tantalum pentoxide in I4/mmm, #139 was studied in MACE-MPA-0 (machine-learned potential), where its ΔH_f equals -2.9 eV per atom. In experiments on Ta2O5 (phase not stated), the formation enthalpy is -2100 kJ/mol, or -3.1 eV/atom (298 K).
TiNbN2 in I41/amd, #141 was studied in PET-OMAD-S (machine-learned potential), where its energy per atom referenced to the C2/m structure equals 1.51 meV/atom.
K2PtC2 in P-3m1 was studied in DFT (PBE), where its ΔH_f equals -0.2 eV per atom.
Within DFT (PBEsol), NbTi3C2Si2 in Pmm2, #25 ((010) in-plane biaxial strain of +0.5%) (remark: doubtful) is found to have a minimum first-shell distance around Si of 2.625 Å.
NaSbCrO4 in P4322 was studied in r2SCAN meta-GGA, where its net magnetization equals 0.0 Bohr magnetons per atom.
Within DFT (PBEsol), MnTi2SnO6 in R3 (+1% biaxial strain in the (0001) plane) is found to have a V/N of 11 A^3/atom.
HfWCN in P3m1 (on the lattice of HfNbCN) was studied in DFT (PBEsol), where its density of electronic states g(E) within roughly 0.2 eV on either side of the Fermi level equals 0.497 states/eV per atom and its ⟨v_F⟩ equals 4.193 10⁵ m/s.
Y6ScInN8 in C2/m, #12 (-2.4% [001] uniaxial strain) was studied in DFT (PBEsol), where its calculated E_g (direct) equals 0.565 eV.